Computed values

formula & space group & system & functional & remark & surface energy [J/m²] \\
\hline
trigonal Li$_2$ZrN$_2$(10$\bar{1}$1) surface & P$\bar{3}$m1 & film 10.0 angstroms in thickness & GGA-PBE & doubtful: it includes the strain energy of another functional's geometry & 2.1 \\
BaCu2PAs & I4mm & (100) surface, 4.1 Å film & GGA-PBEsol & - & 0.8 \\
monoclinic InAlO$_3$(010) surface & Cc & film 9.1 angstroms in thickness & MACE-MPA-0 (machine-learned potential) & - & 1.2 \\
tetragonal Bi$_2$O$_2$Se(100) surface & I4/mmm & film 3.9 angstroms in thickness & PET-MAD-S 1.6 (machine-learned potential) & - & 0.4 \\